First-principles data

Task: estimate the r2SCAN+rVV10 result for a Pca2_1 ZrO₂ (010) slab in vacuum (2 cation layers) (polarization axis c, lattice free to relax in plane, areas based on the as-cleaved geometry, adsorbate-free) (remark: this method missed its lab check; the film left that phase as it relaxed, and what it became depends on the search).
Answer: change from the bulk in the spacing between cation layers 1 and 2 (counted from the surface, mean of both faces) 2.3 %

Task: estimate the r2SCAN+rVV10 result for a free-standing (100) film of 6 cation layers cut from polar orthorhombic (Pca21) Hf0.5Zr0.5O2 (polar axis c, Hf and Zr in alternate planes, at -3% biaxial strain, bare) (remark: this method missed its lab check).
Answer: change from the bulk in the spacing between cation layers 1 and 2 (counted from the polarization's positive face) 1.6 %, change from the bulk in the spacing between cation layers 2 and 3 (counted from the polarization's positive face) 0.8 %, change from the bulk in the spacing between cation layers 3 and 4 (counted from the polarization's positive face) 0.5 %, change from the bulk in the spacing between cation layers 4 and 5 (counted from the polarization's positive face) 0.9 % and change from the bulk in the spacing between cation layers 5 and 6 (counted from the polarization's positive face) 2.1 %

Task: estimate the r2SCAN+rVV10 result for a freestanding rutile-type GeO₂ (P42/mnm) nanosheet with (101) faces and a thickness of 6 cation layers (2 by 1 cell, each surface having taken up 1 NH₃ for every 46 Å²) (remark: not checked against measurements).
Answer: change from the bulk in the spacing between cation layers 1 and 2 (counted from the surface, mean of both faces) -1.6 %, change from the bulk in the spacing between cation layers 2 and 3 (counted from the surface, mean of both faces) 0.6 % and change from the bulk in the spacing between cation layers 3 and 4 (counted from the surface, mean of both faces) -0.2 %

Task: estimate the r2SCAN+rVV10 result for a freestanding AlN thin film with (0001) orientation and 6 cation layers derived from the wurtzite structure (P63mc) (bare surfaces) (remark: this method missed its lab check; it may have no barrier to the lower form; only metastable).
Answer: change from the bulk in the spacing between cation layers 1 and 2 (counted from the polarization's positive face) 0.2 %, change from the bulk in the spacing between cation layers 2 and 3 (counted from the polarization's positive face) -1.6 %, change from the bulk in the spacing between cation layers 3 and 4 (counted from the polarization's positive face) -1.6 %, change from the bulk in the spacing between cation layers 4 and 5 (counted from the polarization's positive face) -1.4 % and change from the bulk in the spacing between cation layers 5 and 6 (counted from the polarization's positive face) -1.8 %

Q: What does r2SCAN+rVV10 give for a free-standing HfO₂ slab (parent phase: tetragonal P42/nmc, orientation: (110), cation layers: 2) (planes indexed in a 3.6 Å × 3.6 Å × 5.2 Å cell, no surface passivation, after symmetry-constrained in-plane cell relaxation, using pre-relaxation areas) (remark: this method missed its lab check; the film left that phase as it relaxed, and what it became depends on the search)?
A: The change from the bulk in the spacing between cation layers 1 and 2 (counted from the surface, mean of both faces) is 6.8 %.

Q: What does r2SCAN+rVV10 give for a (010)-oriented freestanding β-Ga₂O₃ (C2/m) film 10 cation layers thick (indices based on a 12.2 × 3.0 × 5.8 Å unit cell, F substituted for 3 O per 69 Å² on each face, 2 F per O removed) (remark: not checked against measurements)?
A: The change from the bulk in the spacing between cation layers 1 and 2 (counted from the surface, mean of both faces) is -7.5 %, the change from the bulk in the spacing between cation layers 2 and 3 (counted from the surface, mean of both faces) is -0.8 %, the change from the bulk in the spacing between cation layers 3 and 4 (counted from the surface, mean of both faces) is 1.8 %, the change from the bulk in the spacing between cation layers 4 and 5 (counted from the surface, mean of both faces) is -1.6 % and the change from the bulk in the spacing between cation layers 5 and 6 (counted from the surface, mean of both faces) is 1.4 %.

Q: What does r2SCAN+rVV10 give for a freestanding GaN thin film with (0001) orientation and 6 cation layers derived from the wurtzite structure (P63mc) ((2×2) surface cell of 35 Å², Cl⁻ added to the positive face and H⁺ to the negative face, 3 of each) (remark: not checked against measurements)?
A: The change from the bulk in the spacing between cation layers 1 and 2 (counted from the polarization's positive face) is 0.7 %, the change from the bulk in the spacing between cation layers 2 and 3 (counted from the polarization's positive face) is 0.0 %, the change from the bulk in the spacing between cation layers 3 and 4 (counted from the polarization's positive face) is -0.1 %, the change from the bulk in the spacing between cation layers 4 and 5 (counted from the polarization's positive face) is -0.1 % and the change from the bulk in the spacing between cation layers 5 and 6 (counted from the polarization's positive face) is 0.1 %.

Q: What does r2SCAN+rVV10 give for an unsupported 6-cation-layer slab model of the brookite TiO₂ (001) surface (2 adsorbed HF per face per 50 Å² surface unit cell, indices based on a 9.2 × 5.4 × 5.1 Å unit cell) (remark: not checked against measurements)?
A: The change from the bulk in the spacing between cation layers 1 and 2 (counted from the surface, mean of both faces) is 0.4 %, the change from the bulk in the spacing between cation layers 2 and 3 (counted from the surface, mean of both faces) is 0.2 % and the change from the bulk in the spacing between cation layers 3 and 4 (counted from the surface, mean of both faces) is -0.4 %.